BEEF-vdW on rescaled rev-vdW-DF2 geometries run on W in place of one Al atom 5.3 Å below the Al-terminated Al3Ta(110) surface (remark: the same calculation in rev-vdW-DF2 missed its lab check on pure metals) finished: W_Al defect formation energy with chemical potentials from solid W and solid Al = 1.83 eV
RPBE on rescaled rev-vdW-DF2 geometries run on Mg in place of one Si atom 4.5 Å below the Si-terminated CoSi2(111) surface (remark: the same calculation in rev-vdW-DF2 missed its lab check on pure metals; the thin clean slab is slightly more stable with its upper planes slid) finished: Mg_Si defect formation energy with chemical potentials from solid Mg and solid Si = 1.25 eV, segregation energy E_seg with respect to the same type of site at a depth of 6.1 Å (negative if this site is favoured) = 0.02 eV
BEEF-vdW on rescaled rev-vdW-DF2 geometries run on Ir(111) with one Ir atom 4.4 Å below the surface replaced by P (remark: the same calculation in rev-vdW-DF2 missed its lab check on pure metals) finished: ΔE_sub (P from PH₃(g) − 3/2 H₂(g), Ir to Ir(s)) = 1.12 eV
BEEF-vdW on rescaled rev-vdW-DF2 geometries run on Si in place of one Ru atom 0.7 Å below the Ru(10-10) surface (remark: the same calculation in rev-vdW-DF2 missed its lab check on pure metals) finished: Si_Ru defect formation energy with chemical potentials from solid Si and solid Ru = -1.50 eV, segregation energy E_seg with respect to the same type of site at a depth of 4.6 Å (negative if this site is favoured) = -1.12 eV
r2SCAN+rVV10 on rescaled rev-vdW-DF2 geometries run on Ti(0001) with one top-layer Ti atom replaced by I, optimized geometry has I off its nominal site (remark: the same calculation in rev-vdW-DF2 missed its lab check on pure metals; magnetic, but relaxed without spin; metastable, as a structure with a displaced host atom lies lower) finished: substitutional formation energy E_f (μ_I from gaseous HI minus 1/2 H₂, μ_Ti from bulk solid Ti) = -2.45 eV
BEEF-vdW on rescaled rev-vdW-DF2 geometries run on W_Al defect 4.1 Å beneath the Al/Co-terminated (110) surface of CoAl (remark: the same calculation in rev-vdW-DF2 missed its lab check on pure metals) finished: W_Al defect formation energy with chemical potentials from solid W and solid Al = 1.65 eV
r2SCAN+rVV10 on rescaled rev-vdW-DF2 geometries run on Sb-substituted tetragonal WSi₂(112) (Si-terminated, one Si → Sb, site depth 0.5 Å) (remark: the same calculation in rev-vdW-DF2 missed its lab check on pure metals) finished: ΔE_sub (Sb from SbH₃(g) − 3/2 H₂(g), Si to Si(s)) = -1.42 eV, segregation energy E_seg with respect to the same type of site at a depth of 4.4 Å (negative if this site is favoured) = -2.15 eV
r2SCAN+rVV10 on rescaled rev-vdW-DF2 geometries run on one Hf atom replacing one Si atom 2.7 Å under the Si-terminated (011) face of IrSi, axis convention b < a < c (remark: the same calculation in rev-vdW-DF2 missed its lab check on pure metals; a whole plane shifted sideways, so it may depend on the slab's size) finished: Hf_Si defect formation energy with chemical potentials from solid Hf and solid Si = -0.24 eV
rev-vdW-DF2 run on Co/Si-terminated CoSi(100) with one Si atom 3.0 Å below the surface replaced by N, optimized geometry has N off its nominal site (remark: this method missed its lab check on pure metals; the clean slab may be magnetic; run without spin, though it may be magnetic) finished: ΔE_sub (N from NH₃(g) − 3/2 H₂(g), Si to Si(s)) = 3.91 eV
RPBE on rescaled rev-vdW-DF2 geometries run on Pt in place of one Si atom 4.1 Å below the Si-terminated NbSi2(10-12) surface (remark: the same calculation in rev-vdW-DF2 missed its lab check on pure metals) finished: Pt_Si defect formation energy with chemical potentials from solid Pt and solid Si = 1.07 eV
rev-vdW-DF2 run on As in place of one Si atom 5.0 Å below the Ni/Si-terminated NiSi(010) surface, axes b < a < c (remark: this method missed its lab check on pure metals) finished: ΔE_sub (As from AsH₃(g) − 3/2 H₂(g), Si to Si(s)) = -0.12 eV
r2SCAN+rVV10 on rescaled rev-vdW-DF2 geometries run on one Ge atom replacing one Al atom 2.8 Å under the Al-terminated (100) face of RuAl (remark: the same calculation in rev-vdW-DF2 missed its lab check on pure metals) finished: Ge_Al defect formation energy with chemical potentials from solid Ge and solid Al = 0.65 eV, segregation energy E_seg with respect to the same type of site at a depth of 5.8 Å (negative if this site is favoured) = 0.17 eV